DFT results

Calculations on gaseous HfEtCl2 (name: dichloro(ethyl)hafnium) with ωB97M-V//ωB97X-D3(BJ) (remark: not checked against measurements) yield a vertical ionization energy of 7.53 eV, an adiabatic ionization energy (the cation is rearranged) of 6.70 eV, a vertical electron affinity of 0.99 eV, an adiabatic electron affinity of 1.05 eV and an anion vertical detachment energy of 1.14 eV.